{"formula": "hexagonal HfRuP", "case": "(10-10) single crystal, in-plane transport perpendicular to [0001], fully diffuse surface scattering (p = 0)", "xc": "PBEsol + a Boltzmann size-effect model", "remark": "not checked against measurements; its bulk resistivity comes from a calculation that missed its lab check; the lattice has imaginary phonons at 295 K in one or more functionals; the mean free path is too short for Boltzmann transport to be reliable", "square-wire resistivity at 295 K (5 nm wide) [μΩ cm]": 503, "square-wire resistivity at 295 K (10 nm wide) [μΩ cm]": 462, "square-wire resistivity at 295 K (20 nm wide) [μΩ cm]": 442}
{"formula": "body-centered cubic Li", "case": "(001) single crystal, in-plane transport perpendicular to [100], fully diffuse surface scattering (p = 0)", "xc": "r2SCAN + a Boltzmann size-effect model", "remark": "not checked against measurements", "square-wire resistivity at 295 K (5 nm wide) [μΩ cm]": 24.6, "square-wire resistivity at 295 K (10 nm wide) [μΩ cm]": 16.8, "square-wire resistivity at 295 K (20 nm wide) [μΩ cm]": 13.1}
{"formula": "theta-CuGa2", "case": "(111) single crystal, in-plane transport perpendicular to [1-10], fully diffuse surface scattering (p = 0)", "xc": "r2SCAN + a Boltzmann size-effect model", "remark": "not checked against measurements; its bulk resistivity comes from a calculation that missed its lab check", "square-wire resistivity at 295 K (5 nm wide) [μΩ cm]": 33.8, "square-wire resistivity at 295 K (10 nm wide) [μΩ cm]": 21.3, "square-wire resistivity at 295 K (20 nm wide) [μΩ cm]": 15.0}
{"formula": "AuAl", "sg": "P2_1/m", "case": "monocrystalline, zero surface specularity, mean over crystallographic orientations", "xc": "PBEsol + a Boltzmann size-effect model", "remark": "not checked against measurements; its bulk resistivity comes from a calculation that missed its lab check", "square-wire resistivity at 295 K (5 nm wide) [μΩ cm]": 42.5, "square-wire resistivity at 295 K (10 nm wide) [μΩ cm]": 27.1, "square-wire resistivity at 295 K (20 nm wide) [μΩ cm]": 19.2, "square-wire resistivity at 295 K (50 nm wide) [μΩ cm]": 14.6}
{"formula": "TiAl3-type TaNi3", "case": "monocrystalline with (100) top facet, current flow along [010], zero surface specularity", "xc": "r2SCAN + a Boltzmann size-effect model", "remark": "not checked against measurements; its bulk resistivity comes from a calculation that missed its lab check", "square-wire resistivity at 295 K (5 nm wide) [μΩ cm]": 24.7, "square-wire resistivity at 295 K (10 nm wide) [μΩ cm]": 17.4, "square-wire resistivity at 295 K (20 nm wide) [μΩ cm]": 13.2}
{"formula": "half-Heusler MgNiSb", "case": "monocrystalline, zero surface specularity, mean over crystallographic orientations", "xc": "r2SCAN + a Boltzmann size-effect model", "remark": "not checked against measurements; its bulk resistivity comes from a calculation that missed its lab check", "square-wire resistivity at 295 K (5 nm wide) [μΩ cm]": 29.3, "square-wire resistivity at 295 K (10 nm wide) [μΩ cm]": 18.9, "square-wire resistivity at 295 K (20 nm wide) [μΩ cm]": 13.6, "square-wire resistivity at 295 K (50 nm wide) [μΩ cm]": 10.4}
{"formula": "L21 Cu2TiAl", "case": "(001) single crystal, in-plane transport perpendicular to [110], fully diffuse surface scattering (p = 0)", "xc": "r2SCAN + a Boltzmann size-effect model", "remark": "not checked against measurements; its bulk resistivity comes from a calculation that missed its lab check", "square-wire resistivity at 295 K (5 nm wide) [μΩ cm]": 40.2, "square-wire resistivity at 295 K (10 nm wide) [μΩ cm]": 27.0, "square-wire resistivity at 295 K (20 nm wide) [μΩ cm]": 20.7}
{"formula": "ScNi", "sg": "Pm-3m", "case": "(001) single crystal, in-plane transport perpendicular to [100], fully diffuse surface scattering (p = 0)", "xc": "r2SCAN + a Boltzmann size-effect model", "remark": "not checked against measurements; its bulk resistivity comes from a calculation that missed its lab check", "square-wire resistivity at 295 K (5 nm wide) [μΩ cm]": 16.2, "square-wire resistivity at 295 K (10 nm wide) [μΩ cm]": 12.4, "square-wire resistivity at 295 K (20 nm wide) [μΩ cm]": 10.3}
{"formula": "L10 PdCd", "case": "(101) single crystal, in-plane transport perpendicular to [010], fully diffuse surface scattering (p = 0)", "xc": "r2SCAN + a Boltzmann size-effect model", "remark": "not checked against measurements; its bulk resistivity comes from a calculation that missed its lab check", "square-wire resistivity at 295 K (5 nm wide) [μΩ cm]": 26.7, "square-wire resistivity at 295 K (10 nm wide) [μΩ cm]": 14.8, "square-wire resistivity at 295 K (20 nm wide) [μΩ cm]": 8.73}
{"formula": "fluorite-type PtAl2", "case": "(111) single crystal, in-plane transport perpendicular to [10-1], fully diffuse surface scattering (p = 0)", "xc": "r2SCAN + a Boltzmann size-effect model", "remark": "not checked against measurements; its bulk resistivity comes from a calculation that missed its lab check", "square-wire resistivity at 295 K (5 nm wide) [μΩ cm]": 22.6, "square-wire resistivity at 295 K (10 nm wide) [μΩ cm]": 14.6, "square-wire resistivity at 295 K (20 nm wide) [μΩ cm]": 10.5}
{"formula": "tetragonal Mo5Si3", "sg": "I4/mcm", "case": "(111) top surface, current in that plane and perpendicular to [10-1], single crystal with fully diffuse surfaces", "xc": "r2SCAN + a Boltzmann size-effect model", "remark": "not checked against measurements; its bulk resistivity comes from a calculation that missed its lab check", "square-wire resistivity at 295 K (5 nm wide) [μΩ cm]": 74.2, "square-wire resistivity at 295 K (10 nm wide) [μΩ cm]": 56.7, "square-wire resistivity at 295 K (20 nm wide) [μΩ cm]": 48.3}
{"formula": "Ag", "sg": "Fm-3m", "case": "(111) top surface, current in that plane and perpendicular to [10-1], single crystal with fully diffuse surfaces", "xc": "r2SCAN + a Boltzmann size-effect model", "remark": "not checked against measurements", "square-wire resistivity at 295 K (5 nm wide) [μΩ cm]": 19.8, "square-wire resistivity at 295 K (10 nm wide) [μΩ cm]": 10.7, "square-wire resistivity at 295 K (20 nm wide) [μΩ cm]": 6.16}